We ran HSE on neutral S_Sn in monoclinic Ag2CdSnS2Se2 (C2, no. 5) (vs. pure elements, 32 atoms/cell) (remark: doubtful: it includes the strain energy of another functional's geometry) and found that its formation enthalpy is 4.01 eV.
We ran r2SCAN+D3(BJ)-ATM on neutral V_Zn in triclinic ZnN6 (P1, no. 1) (Zn-rich limit, 28-atom supercell) (remark: doubtful: it includes the strain energy of another functional's geometry) and found that its formation enthalpy is 4.98 eV.
When a neutral Mn vacancy in Mn2Cr3FeO8 (R-3m) (28-atom cell, from the pure elements) is calculated with MS0 (remark: doubtful: it includes the strain energy of another functional's geometry), the formation enthalpy is 4.14 eV.
We ran HSE06+D3(BJ) on neutral Hf_i in trigonal Hf2TaS5Te (P3m1, no. 156) (vs. pure elements, 36 atoms/cell) (remark: doubtful: it includes the strain energy of another functional's geometry) and found that its formation enthalpy is -2.35 eV.
We ran PET-OMAD-S (machine-learned potential) on neutral V_Ag in hexagonal LaAg2Al3 (P6/mmm, no. 191) (vs. pure elements, 36 atoms/cell) and found that its formation enthalpy is 0.76 eV.
We ran GGA-PBEsol on neutral V_Se (next to 1 Cd, 1 Mg and 2 Zn) in monoclinic MgCd2ZnSe4 (Pm, no. 6) (vs. pure elements, 32 atoms/cell) and found that its formation enthalpy is 3.23 eV.
We ran DFT-LDA on neutral V_Te (site 4 of 4) in trigonal NbWTe4 (P-3m1, no. 164) (vs. pure elements, 48 atoms/cell) (remark: doubtful: it includes the strain energy of another functional's geometry) and found that its formation enthalpy is 2.04 eV.
We ran DFT-LDA on neutral V_O (site 1 of 3) in a sheet of PdN2O6 (vs. pure elements, 36 atoms/cell) (remark: doubtful: it includes the strain energy of another functional's geometry) and found that its formation enthalpy is 1.29 eV.